First-principles data

PBEsol predicts that Si: silicon with 3 Si removed, in charge state −1, structure 7b7bd4 has an energy from the start of -0.73 eV.